Calculated properties

formula  theory  shortest distance across [Å]  interface dipole [eV]
I-42m V3S(110) on I-42d AgInTe2(001)  r2SCAN+rVV10  2.62  -1.13
cubic ScPt3(100)/wurtz-stannite Cu2CdSiS4(010) junction  r2SCAN+rVV10  2.34  0.47
CsCl-type NdHg(110)/hexagonal zinc oxide (11-20) junction  r2SCAN+rVV10  2.28  -0.85
B2 HoMg(111)/trigonal MgAl2C2(0001) junction  r2SCAN+rVV10  2.49  0.48
monoclinic niobium diarsenide (10-1)/cubic rubidium hexachloroplatinate (111) junction  r2SCAN+rVV10  3.18  0.16
tetragonal copper dialuminide (110)/ilmenite-type calcium stannate (0001) junction  r2SCAN+rVV10  1.81  3.76
orthorhombic zirconium monosilicide (010)/tetragonal Ba2ZnN2(001) junction  r2SCAN+rVV10  3.42  2.49
P21/c Pt5Se4(001) on Fd-3m Si(110)  r2SCAN+rVV10  2.38  0.43
tetragonal tetrapalladium sulfide (100)/hexagonal zinc oxide (11-20) junction  r2SCAN+rVV10  2.18  -0.18
P-3m1 PdTe2(0001) on Ia-3 Dy2O3(110)  r2SCAN+rVV10  2.03  1.17
cubic cobalt monosilicide (100)/trigonal SrZn2As2(0001) junction  r2SCAN+rVV10  2.38  0.35
fcc aluminum(111)/hexagonal molybdenum disulfide (0001) junction  r2SCAN+rVV10  2.80  -0.67